Calculated properties

[r2SCAN+U] cubic Tl4MnPu3O12 [Im-3m, No. 229]: n(Pu 6d) per atom summed over filled states = 1.7, Pu 6d-band center vs. VBM (occupied states) = -4.22 eV, n(Pu 5f) per atom summed over filled states = 4.7, Pu 5f-band center vs. VBM (occupied states) = -2.17 eV, n(O 2p) per atom summed over filled states = 4.6, O 2p-band center vs. VBM (occupied states) = -2.70 eV
[DFT-r2SCAN] Zr4Zn2In [Cc]: n(In 5p) per atom summed over filled states = 2.6, occupied In 5p band centre relative to E_F = -2.03 eV
[r2SCAN+rVV10] Cs2Zn3Te4 [Ibam]: n(Te 5p) per atom summed over filled states = 5.1, Te 5p-band center vs. VBM (occupied states) = -1.71 eV
[DFT-r2SCAN] rhombohedral Ba3Pd2 [R-3, No. 148]: n(Ba 5p) per atom summed over filled states = 6.0, occupied Ba 5p band centre relative to E_F = -14.19 eV, n(Pd 4d) per atom summed over filled states = 9.7, occupied Pd 4d band centre relative to E_F = -2.64 eV
[DFT-r2SCAN] monoclinic Na2LaBiO4 [P2/m, No. 10]: n(Bi 6p) per atom summed over filled states = 1.4, Bi 6p-band center vs. VBM (occupied states) = -3.81 eV, n(O 2p) per atom summed over filled states = 5.0, O 2p-band center vs. VBM (occupied states) = -2.26 eV
[DFT-r2SCAN] Rb3ScNb2O8 [P-3m1]: n(Rb 4p) per atom summed over filled states = 6.0, Rb 4p-band center vs. VBM (occupied states) = -8.72 eV, n(Sc 3d) per atom summed over filled states = 1.1, Sc 3d-band center vs. VBM (occupied states) = -2.34 eV, n(Nb 4d) per atom summed over filled states = 2.8, Nb 4d-band center vs. VBM (occupied states) = -2.61 eV
[DFT-r2SCAN] monoclinic Ca2GaRuO6 [P21/c, No. 14]: n(O 2p) per atom summed over filled states = 5.0, O 2p-band center vs. VBM (occupied states) = -2.91 eV
[r2SCAN+U] monoclinic SrLa4Cr5O15 [C2/m, No. 12]: n(O 2p) per atom summed over filled states = 4.9, occupied O 2p band centre relative to E_F = -3.43 eV
[DFT-r2SCAN] tetragonal ZnF2 [P42/nmc, No. 137]: n(Zn 3d) per atom summed over filled states = 10, Zn 3d-band center vs. VBM (occupied states) = -2.74 eV, n(F 2p) per atom summed over filled states = 5.8, F 2p-band center vs. VBM (occupied states) = -2.41 eV
[DFT-r2SCAN] hexagonal Sr5Al5Ge [P-6m2, No. 187]: n(Al 3p) per atom summed over filled states = 2.6, occupied Al 3p band centre relative to E_F = -2.29 eV, n(Ge 4s) per atom summed over filled states = 1.8, occupied Ge 4s band centre relative to E_F = -7.39 eV, n(Ge 4p) per atom summed over filled states = 4.1, occupied Ge 4p band centre relative to E_F = -1.10 eV
[DFT-r2SCAN] tetragonal Ca5CuZn4 [P4/mmm, No. 123]: n(Cu 3d) per atom summed over filled states = 9.9, occupied Cu 3d band centre relative to E_F = -2.74 eV, n(Zn 3d) per atom summed over filled states = 10, occupied Zn 3d band centre relative to E_F = -7.17 eV
[DFT-r2SCAN] orthorhombic ScPdAg [Cmcm, No. 63]: n(Sc 3d) per atom summed over filled states = 1.8, occupied Sc 3d band centre relative to E_F = -2.28 eV, n(Pd 4d) per atom summed over filled states = 9.3, occupied Pd 4d band centre relative to E_F = -3.29 eV, n(Ag 4d) per atom summed over filled states = 9.8, occupied Ag 4d band centre relative to E_F = -5.34 eV